Calculations on MnSnN2 (space group I-42d) with r2SCAN (remark: not the ground state) yield a lowest zone-center optical phonon frequency (negative if imaginary) of 144.4 cm⁻¹. With HSE06, we obtain for Sr2CaAg (space group P4mm) a density of states within about 0.2 eV of the Fermi energy of 0.862 states/eV per atom. With MACE-MPA-0 (machine-learned potential), we obtain for ordered AlP0.5Sb0.5 (space group Pmc21) (+2.4% strain applied along the [001] axis) an energy relative to the unstrained structure of 5.301 meV/atom and an applied uniaxial stress (σ > 0 for tension) of 2.822 GPa. Calculations on HfZrMoAu (space group F-43m) with HSE06 yield an elastic stiffness constant C44 of 66.79 GPa, an isotropic Poisson ratio (VRH) of 0.338, a polycrystalline longitudinal elastic wave velocity vl of 4.404 km/s, a transverse elastic wave velocity in the polycrystal of 2.177 km/s and a Debye temperature from elastic constants of 273.8 K.